DFT results

HSE06 gives rhombohedral FeNiO$_{3}$ [No. 148] a maximum spin magnetic moment on a single atom of 3.647 μ_B.
HSE06 gives In3Al2N4As [R3m] (-3% biaxial strain in the (10-10) plane, other dimensions held) a density of states within about 0.2 eV of the Fermi energy of 0.045 states/eV per atom, a strain energy of 28.79 meV per atom and a direction-averaged in-plane stress σ$_{ip}$ (positive for tension) of -10.54 GPa.
TPSSh predicts that ferroselite (FeSe$_{2}$) (under 2 GPa pressure) has a computed band gap of 1.37 eV. When FeSe2 (Pnnm) at ambient pressure is measured, the band gap is 0.9 eV.
PBEsol gives rhombohedral ordered In$_{0.5}$Ga$_{0.5}$N [No. 166] (-0.8% isotropic strain within the (10-10) plane) an atomic volume of 10.8 Å³/atom.
HSE06 gives tetragonal HfTi$_{2}$Al$_{4}$ [No. 139] (remark: doubtful: it includes the strain energy of another functional's geometry) a formation energy from the elements of -0.44 eV atom⁻¹.
LDA predicts that TaS [P63/mmc] has a density of states within about 0.4 eV of the Fermi energy of 0.545 states/eV per atom.
HISS gives Mg3HfZr5N3 [Cm] a density of states within about 0.4 eV of the Fermi energy of 0.389 states/eV per atom.
r2SCAN gives trigonal Al$_{5}$InAs$_{6}$ [No. 162] (-1% [1-100] uniaxial strain) a density of states within about 0.4 eV of the Fermi energy of 0.273 states/eV per atom, a strain energy of 0.596 meV per atom and a uniaxial stress σ (positive in tension) of -1.019 GPa.
r2SCAN predicts that Ta3Nb2CN4 [P-6m2] has a computed band gap of 0.00 eV.
r²SCAN+D3(BJ) predicts that VSnS2Se2 [P-3m1] (+1% biaxial strain in the (0001) plane) has a net magnetization of 0.17 Bohr magnetons per atom.
r2SCAN gives orthorhombic TaMo$_{2}$ [No. 65] an electron-phonon mass enhancement parameter λ of 0.241 and a conduction-electron mean free path at 300 K of 18.64 nm.
PET-MAD-S 1.6 (machine-learned potential) gives rhombohedral Cd$_{2}$Zn$_{5}$Se$_{7}$ [No. 160] a lowest Γ-point phonon frequency excluding acoustic modes (imaginary reported as negative) of 23.28 cm-1, a directionally averaged lattice thermal conductivity κ$_{L}$ at 300 K of 6.027 W/mK, a lattice contribution to the thermal conductivity normal to the c axis at 300 K of 6.784 W/mK, a c-axis lattice thermal conductivity at 300 K of 4.511 W/mK and an average lattice thermal conductivity of the isotopically pure crystal at 300 K of 6.242 W/mK.
mBEEF predicts that rhombohedral ordered Mg$_{0.75}$Zn$_{0.25}$Se [No. 166] has an electron effective mass m* of 0.29 m0.
PBEsol predicts that tetragonal SrCaW$_{2}$O$_{8}$ [No. 82] has a mean electronic dielectric constant ε$_{∞}$ of 3.769, a directionally averaged long-wavelength refractive index of 1.941 and a birefringence (n$_{e}$ − n$_{o}$) of 0.018.
PBEsol predicts that orthorhombic PdPt$_{5}$Ag$_{2}$ [No. 71] (-0.8% [001] uniaxial strain) has a density of states within about 0.2 eV of the Fermi energy of 0.962 states/eV per atom, a strain energy of 0.460 meV per atom and a uniaxial stress σ (positive in tension) of -1.170 GPa.
r²SCAN+rVV10 predicts that trigonal Al$_{3}$P$_{2}$As [No. 156] has an electron effective mass m* of 0.32 m0.